Simulation summary

Ag in place of one Co atom in the top plane of the ferromagnetic Co(0001) surface was studied in rev-vdW-DF2 (remark: this method missed its lab check on pure metals), where its formation energy of substitutional Ag on the Co site, referenced to solid Ag and ferromagnetic solid Co equals 0.35 eV and its energy change on moving the impurity to this site from an equivalent site 4.0 Å below the surface equals -1.23 eV.

Within LAK on r²SCAN geometries, a Zn atom (bonded to 5 O at 1.93 to 2.35 Å) in amorphous indium gallium zinc oxide with an atomic ratio of In:Ga:Zn = 5:1:3 (defect-free, quenched sample 1) (remark: such values missed their lab check; a learned potential made the glass) is found to have a ⁶⁷Zn quadrupole coupling C_Q (eQV_zz/h) of -27.9 MHz.

Within HSE06 ΔSCF on r²SCAN+rVV10 geometries, an O atom (in C6H20GeHfN3O3; bonded to Ge and Hf; accepting an H bond from O) of the adsorbed product of the step Ge-O-H* + Hf(NMe2)4 → Ge-O-Hf(NMe2)3* + HNMe2 (earlier: GeCl4 binds at O-H and loses Cl as HCl, then H2O replaces the grafted group's Cl with OH, releasing HCl (three times)) on α-cristobalite SiO2(101) with 4.9 single silanols per nm² (coverage 0.61 per nm²) (remark: not checked against measurements; the product may have lower forms) is found to have a ΔBE(O 1s) vs. gas-phase H2O (reference O bonded to 2 H) of -3.59 eV.

As measured, Be (hcp, P63/mmc) has a work function of 4.98 eV. Within r2SCAN, the (01-12) face of Be (beryllium) (P6_3/mmc, hexagonal) (15.8 Å slab, relaxed in the 1×1 cell, cut between atomic planes 0.44 Å apart) is found to have an E_vac − E_F of 4.94 eV.

the reaction H3PO4 + SiF(OH)3 → HF + Si(OH)3(OP(O)(OH)2) in water (undissociated molecules at 1 mol/L in pure water, no explicit solvent) was studied in LC-ωPBE-D3(BJ)/SMD//B3LYP-D4 (remark: checked against only a few measurements; the continuum hydrates HF too weakly), where its Gibbs free energy change for the reaction at 25 °C equals 38.6 kJ mol⁻¹.

gaseous Si(NC4H8) (name: (pyrrolidino)silicon) was studied in ωB97M-V without VV10//ωB97X-D3(BJ), where its permanent dipole moment (PDM) equals 2.48 D.

An O atom (bonded to 2 In and 1 Ga at 1.81 to 2.13 Å) in amorphous indium gallium zinc oxide with an atomic ratio of In:Ga:Zn = 10:1:1 (defect-free, quenched sample 1) was studied in r²SCAN with semicore states (remark: such values missed their lab check; a learned potential made the glass), where its C_Q (e²qQ/h) of ¹⁷O equals 4.74 MHz.

Within HSE06-D3(BJ)//r²SCAN+rVV10, the reaction Al* + 3 F* + THF(g) → Al vacancy + AlF3(THF)(g) at a top Al atom (originally bonded to 5 F) on α-AlF3(01-12) at its fivefold-coordinated site (1.92 nm² cell) (remark: not checked against measurements) is found to have an overall reaction energy per atom removed of 3.55 eV.

The reaction PH3(g) → PH2* + H* (dissociative adsorption) at facing atoms of two dimer rows (bare Si and bare Si) on 2×1-reconstructed clean Si(001) (2.36 nm² cell) was studied in r²SCAN+rVV10, where its zero-point energy correction to the activation energy from the adsorbed state equals -0.13 eV, its change in the transition-state energy on including ZPE, versus separated reactants equals -0.03 eV and its ZPE contribution to the adsorption energy of the precursor state before reaction equals 0.10 eV.

Within r²SCAN+rVV10, Sb5/Ru(0001) (lowest heaped or upright form) (remark: the program warned about an electronic state) is found to have a shortest Sb-Sb bond length in the cluster of 2.97 Å, a d_min(Ru_surf) of 2.58 Å, a Q_Bader of the cluster of 0.72 e, a net Hirshfeld spin moment of the cluster of 0.0 Bohr magnetons and an adhesion energy relative to the free cluster frozen in its supported geometry (positive = bound) of 12.23 eV.

a slab model of the monoclinic Hf0.5Zr0.5O2 (010) surface (P21/c, free-standing, 6 cation layers) (Hf and Zr in alternate planes, at +1.5% biaxial strain, bare) was studied in HSE06 on r²SCAN+rVV10 geometries (remark: not checked against measurements; the k-mesh can miss a band edge), where its mean electron affinity χ of the two faces, referenced to the bulk conduction band minimum equals 3.50 eV.

Cu (Fm-3m) (in tension along [100], other stresses relaxed) was studied in r2SCAN, where its ΔV/V_0 at 1% tensile strain equals 0.2 %, its ΔV/V_0 at 2.5% tensile strain equals 0.5 %, its ΔV/V_0 at 5% tensile strain equals 1.2 % and its ΔV/V_0 at 7.5% tensile strain equals 2.0 %.

Within r2SCAN, an O atom (bonded to 1 In and 4 Zn; to 1 In and 3 Zn without the defect; 3.06 Å from the defect) at an O vacancy holding one H (charge -1; as H on metal; the missing O was bonded to 3 In and 1 Zn; nearest metals In at 2.0 Å, In at 2.1 Å, Zn at 2.3 Å, In at 2.5 Å and Zn at 3.3 Å) in amorphous In-Ga-Zn oxide (In:Ga:Zn = 2:1:1) (remark: not checked against measurements; a learned potential made the glass; it may ionize in a larger cell; metals trap two of the electrons, and in HSE06 such forms are almost never as stable as charge +1; includes a lasting rearrangement of the glass; without the cell's charged background, about 0.2 eV higher per unit of positive charge; with the core hole its sign may differ) is found to have an O 1s BE shift (initial state only) vs. mean O BE of the defect-free film of 0.02 eV and an initial-state ΔBE(O 1s) vs. the same atom without the defect of -0.48 eV.

gaseous Pt(CO)2(OH2) (name: aquadicarbonylplatinum) was studied in ωB97M-V//ωB97X-D3(BJ), where its C 2p contribution to the orbital occupied by the extra electron in the fragmented anion equals 61 %, its O 2p contribution to the orbital occupied by the extra electron in the fragmented anion equals 24 %, its excess-electron MO character beyond the occupied free-atom AO shells in the dissociated anion equals 11 % and its square root of the mean-square radius of the fragmented anion's excess-electron orbital equals 2.4 Å.

A vacancy of Ga in InGaZnO4 (P2/m) (Ga and Zn ordered in rows, charge 0, spin 1/2, about C1 symmetry, nucleus: In with 6 O at 2.13 to 2.22 Å, 4.74 Å from the atom with the most spin) was studied in r²SCAN on HSE06 geometries (remark: the state is in doubt), where its atomic spin population (Voronoi partitioning) equals 0.000 electrons.

Within LAK on r²SCAN geometries, a Ga atom (bonded to 4 O; to 5 O without the defect; 3.41 Å from the defect) at an O vacancy (charge 0; the missing O was bonded to 3 Ga; nearest metals Ga at 1.3 Å, Ga at 1.8 Å, Ga at 1.9 Å, Ga at 3.2 Å and Ga at 3.4 Å) in amorphous-phase Ga2O3 (remark: such values missed their lab check; a learned potential made the glass; includes a lasting rearrangement of the glass; the sign means little, as η is near 1) is found to have a quadrupole interaction constant C_Q of the ⁷¹Ga nucleus of -20.2 MHz.